Calculated properties

We ran HSE06 on Si substituting for Mg in wolframite-type MgMoO4 [P2/c] (25% Si) (remark: doubtful) and found that its largest spin moment on one atom is 0.552 μB.
When NbSmNaKO$_{5}$ [#129] is calculated with PBEsol, the largest spin moment on one atom is 4.991 μB.
We ran BEEF-vdW on Cu$_{3}$SrO$_{4}$ [#65] (remark: doubtful: the moment doesn't fit the electron count, so bands are partly filled on this k-mesh) and found that its largest spin moment on one atom is 0.341 μB.
When a substitutional Sn impurity at the Bi site in Bi$_{4}$Au$_{3}$Gd$_{3}$ [#220] (1 out of 16) is calculated with PBEsol, the largest spin moment on one atom is 6.937 μB.